## Ba4Zn2BiAsSb2 (Pm)
DFT-HSE06 results
ΔEf: -0.95 eV atom⁻¹

## CaCdO2 (R-3m)
DFT-PBEsol results
ΔEf: -2.08 eV atom⁻¹

## InGaPBi (Cc)
DFT-HSE06 results
ΔEf: -0.18 eV atom⁻¹

## K2PdClBr3 (Amm2)
BLYP results
ΔEf: -1.45 eV atom⁻¹

## Al7As4Sb3 (R3m)
DFT (LDA) results
remark: doubtful: it includes the strain energy of another functional's geometry
ΔEf: -0.33 eV atom⁻¹

## Na2SnCl4F2 (C2/m)
r²SCAN+D3(BJ)-ATM results
ΔEf: -2.04 eV atom⁻¹

## WTaGeSi3 (Cm)
DFT (LDA) results
remark: doubtful: it includes the strain energy of another functional's geometry
ΔEf: -0.38 eV atom⁻¹

## MgZn4Te2Se3 (P1)
DFT-PBEsol results
ΔEf: -0.64 eV atom⁻¹

## PbZn4SSe4 (R3m)
MACE-MPA-0 (machine-learned potential) results
ΔEf: -0.64 eV atom⁻¹

## MgZrIrGa (F-43m)
DFT (LDA) results
ΔEf: -0.60 eV atom⁻¹

## Mg2ScAg (F-43m)
DFT-PBEsol results
ΔEf: -0.17 eV atom⁻¹

## Mo3GeSi2 (P4/mmm)
DFT-HSE06 results
remark: doubtful: it includes the strain energy of another functional's geometry
ΔEf: 0.06 eV atom⁻¹

## Ca3SSe2 (P-3m1)
MACE-MPA-0+D3(BJ) (machine-learned potential) results
ΔEf: -2.19 eV atom⁻¹

## WGeSi (F222)
DFT-PBEsol results
ΔEf: -0.08 eV atom⁻¹

## Rb2MnI5Br (I4mm)
DFT-HSE06 results
ΔEf: -1.07 eV atom⁻¹

## BaCaScTaO6 (F-43m)
DFT-r2SCAN results
ΔEf: -3.42 eV atom⁻¹

## manganese(II) metasilicate (R-3)
optB88-vdW results
remark: doubtful: it includes the strain energy of another functional's geometry
ΔEf: -2.34 eV atom⁻¹
experiment: MnSiO3 (P-1): formation enthalpy = -1320.9 kJ/mol (298 K)

## LaPtZn2 (R3m)
rMS-RPBEl results
remark: doubtful: it includes the strain energy of another functional's geometry
ΔEf: -0.64 eV atom⁻¹

## Sr2ZrPbO6 (Pm)
r²SCAN+rVV10 results
ΔEf: -2.65 eV atom⁻¹

## Sc6AsPS4 (C2/m)
r²SCAN+SOC results
ΔEf: -2.01 eV atom⁻¹

## YIn5O9 (Cm)
DFT-r2SCAN results
ΔEf: -2.10 eV atom⁻¹

## La2LuNi2 (Cmmm)
DFT-PBEsol results
ΔEf: -0.23 eV atom⁻¹

## Li4BaP2 (R-3m)
SevenNet-0+D3(BJ) (machine-learned potential) results
ΔEf: -0.85 eV atom⁻¹

## HfVSe2Te2 (P2/m)
HSE06+D3(BJ) results
ΔEf: -0.96 eV atom⁻¹